Calculated properties

- VWN2 in P-3m1: LDA lowest optical phonon at the zone centre (negative if imaginary) 215.4 cm⁻¹
- NaFeF3 (sodium iron trifluoride) in Cmcm, alternating spin-up and spin-down (110) planes: PW91 (remark: doubtful: it includes the strain energy of another functional's geometry) energy relative to the ferromagnetic start 24.95 meV per Fe atom
- RuNiCl6, sheet, +1% biaxial strain in its plane: PBEsol lowest optical phonon at the zone centre (negative if imaginary) 115.0 cm⁻¹
- SnSiO4 in I4_1md: PBEsol (remark: without LO-TO splitting) top optical phonon 854 cm-1